Calculated properties

At the DFT-PBEsol level, PdGaAl (Pnma) shows a net magnetic moment μ of 0.00 μB per atom. According to G₀W₀@r²SCAN (without spin-orbit coupling, for such light atoms), LiBF4 (#82) has a calculated spin-orbit-corrected G0W0 minimum direct gap of 14.55 eV and a calculated E_g,dir − E_g (G0W0+SOC) of 0.12 eV.